formula & space group & functional & absorption cross section per unit volume of a small sphere in water from 400 to 700 nm [μm²/μm³] & absorption cross section per unit volume of a small sphere in water from 700 to 1350 nm [μm²/μm³] \\
\hline
Au$_3$InBi & P2$_1$/m & r2SCAN & 14 & 3.2 \\
CaLaSb$_4$ & Cmmm & r2SCAN+rVV10 & 21 & 2.3 \\
Y$_6$In$_5$Sn & Immm & r2SCAN & 15 & 4.2 \\
SrPt$_2$SnBi & P2$_1$/m & r2SCAN+rVV10 & 24 & 5.3 \\
FePdPt$_2$ & R3m & r2SCAN & 14 & 2.9 \\
CrNi$_9$Ge$_2$ & P4/mmm & r2SCAN & 14 & 2.7 \\
Ba$_3$Ag$_3$Ga$_8$ & Immm & r2SCAN & 12 & 4.7 \\
Sc$_3$HfPt$_4$ & Pmmm & r2SCAN & 31 & 5.7 \\